Simulation summary

compound; space group; system; theory; remark; mean separation of the defect's nitrogen atom from 3 neighbouring molybdenum atoms [Å]
2H-MoS₂; P6₃/mmc; N_S-V_S associate, 2H polytype, lattice parameters from experiment, C3v defect in the +1 charge state; RPBE; the structure may be metastable in r2SCAN; 1.940